DFT results

According to PBEsol, FeAlGe (P42/mmc) has a DOS within ~0.4 eV of E_F of 0.681 states/eV per atom.
At the PBEsol level, cristobalite-type GeO2(101) surface (P41212, #92) (thickness t = 4.1 Å) shows an electron affinity (EA) of 4.79 eV.
According to rSCAN, a neutral Ga vacancy (site 3 of 4) in InGa7P8 (Amm2) (32-atom cell, from the pure elements) (remark: doubtful: it includes the strain energy of another functional's geometry) has a ΔE_f of 4.68 eV.
According to HSE06, V_Sn^0 in Sn2Ni (Fm-3m, #225) (24-atom supercell, Ni-rich conditions) (remark: doubtful: it includes the strain energy of another functional's geometry) has a ΔE_f of 0.88 eV.